r2SCAN run on Ag5Si [P-62m, hexagonal] finished: density of electronic states g(E) within roughly 0.2 eV on either side of the Fermi level = 0.336 states/eV per atom
PBEsol run on Ag2MoTa4W [Amm2, orthorhombic], at the lattice parameters of Ta4WMoRu2 finished: density of electronic states g(E) within roughly 0.2 eV on either side of the Fermi level = 0.743 states/eV per atom
r²SCAN+SOC run on Ti2Ge [P63/mmc], on the lattice of Ti2Sn finished: density of electronic states g(E) within roughly 0.2 eV on either side of the Fermi level = 0.584 states/eV per atom, maximum atom-resolved spin moment = 0.321 μ_B, largest absolute orbital contribution to an atom's magnetic moment = 0.005 μ_B
PBEsol+SOC run on ZrCdGa2 [P4/mmm] finished: density of electronic states g(E) within roughly 0.2 eV on either side of the Fermi level = 0.305 states/eV per atom
LDA run on Al3Zn [I4/mmm, tetragonal] finished: density of electronic states g(E) within roughly 0.2 eV on either side of the Fermi level = 0.365 states/eV per atom, ⟨vF⟩ = 14.37 10⁵ m/s
r2SCAN run on NiTi2 [I4/mmm, tetragonal] finished: density of electronic states g(E) within roughly 0.2 eV on either side of the Fermi level = 0.703 states/eV per atom, ⟨vF⟩ = 3.726 10⁵ m/s
LDA run on Mo2Ru4AgAl [R-3m], -3.6% uniaxial strain along [0001], other dimensions held finished: density of electronic states g(E) within roughly 0.2 eV on either side of the Fermi level = 0.349 states/eV per atom
MS0 run on Ge3SiSn4 [R3m, rhombohedral] finished: density of electronic states g(E) within roughly 0.2 eV on either side of the Fermi level = 0.099 states/eV per atom
rev-vdW-DF2 run on Hf5Ta2 [I4/mmm, tetragonal] finished: density of electronic states g(E) within roughly 0.2 eV on either side of the Fermi level = 1.481 states/eV per atom
LDA run on TaNbGe [Fmmm] finished: density of electronic states g(E) within roughly 0.2 eV on either side of the Fermi level = 0.620 states/eV per atom
WC+SOC run on NbMoRuPt [Pmmm] finished: density of electronic states g(E) within roughly 0.2 eV on either side of the Fermi level = 0.782 states/eV per atom, ⟨vF⟩ = 5.448 10⁵ m/s
r²SCAN+rVV10 run on FeNb5 [P4/mmm, tetragonal], -0.8% isotropic strain within the (001) plane finished: density of electronic states g(E) within roughly 0.2 eV on either side of the Fermi level = 0.973 states/eV per atom, spin polarisation near the Fermi level = 10.13 %, maximum atom-resolved spin moment = 2.003 μ_B, strain energy = 1.788 meV per atom, average in-plane stress (σxx + σyy)/2 (tensile > 0) = -2.067 GPa
PBEsol run on HfSi2Ti2Zr [Cm, monoclinic] finished: density of electronic states g(E) within roughly 0.2 eV on either side of the Fermi level = 0.522 states/eV per atom, isotropic shear modulus μ (Hill approximation) = 97.82 GPa, modulus of elasticity (Hill average) = 238.8 GPa, directionally averaged bare plasma frequency = 3.051 eV, bulk resistivity × MFP, directional mean = 19.93 10⁻¹⁶ Ω m², Hill-averaged Poisson ratio = 0.221
vdW-DF3-opt1 run on Cu2InTa [Fm-3m, cubic], +2% isotropic strain within the (110) plane finished: density of electronic states g(E) within roughly 0.2 eV on either side of the Fermi level = 0.513 states/eV per atom, ⟨vF⟩ = 3.338 10⁵ m/s
SCAN run on AsCuPt2 [Fm-3m, cubic] finished: density of electronic states g(E) within roughly 0.2 eV on either side of the Fermi level = 0.613 states/eV per atom, ⟨vF⟩ = 5.381 10⁵ m/s
HSE06 run on Hg2MgSe2Te [Immm, orthorhombic] finished: density of electronic states g(E) within roughly 0.2 eV on either side of the Fermi level = 0.204 states/eV per atom
rVV10 run on Ge2PbSnTe6 [P312, trigonal], +1% isotropic strain within the (0001) plane finished: density of electronic states g(E) within roughly 0.2 eV on either side of the Fermi level = 0.494 states/eV per atom, strain energy = 1.310 meV per atom, average in-plane stress (σxx + σyy)/2 (tensile > 0) = 0.569 GPa
MS-B86bl run on Ir5V3 [Amm2, orthorhombic] finished: density of electronic states g(E) within roughly 0.2 eV on either side of the Fermi level = 0.744 states/eV per atom
LDA run on BaSiSrZn [R3m, rhombohedral], at the lattice parameters of BaSrZnAl finished: density of electronic states g(E) within roughly 0.2 eV on either side of the Fermi level = 0.524 states/eV per atom, ⟨vF⟩ = 2.791 10⁵ m/s
LDA run on Al3BiInP3 [P3m1, trigonal] finished: density of electronic states g(E) within roughly 0.2 eV on either side of the Fermi level = 0.108 states/eV per atom
optB88-vdW run on YAu2Mg2 [I4/mmm] finished: density of electronic states g(E) within roughly 0.2 eV on either side of the Fermi level = 0.529 states/eV per atom
LDA (VWN) run on CuNb2Ti3 [P4/mmm, tetragonal] finished: density of electronic states g(E) within roughly 0.2 eV on either side of the Fermi level = 1.446 states/eV per atom
r2SCAN run on B20 manganese monosilicide, +1.5% isotropic strain within the (001) plane finished: density of electronic states g(E) within roughly 0.2 eV on either side of the Fermi level = 0.285 states/eV per atom, spin polarisation near the Fermi level = -52.38 %, maximum atom-resolved spin moment = 2.291 μ_B, strain energy = 6.267 meV per atom, average in-plane stress (σxx + σyy)/2 (tensile > 0) = 5.505 GPa; vs experiment: unstrained MnSi (cubic B20, P213): ordered moment 0.4 μB (for Mn, helimagnetic ordered state)
optB88-vdW run on GaIn3Te6 [R3, rhombohedral] finished: density of electronic states g(E) within roughly 0.2 eV on either side of the Fermi level = 0.193 states/eV per atom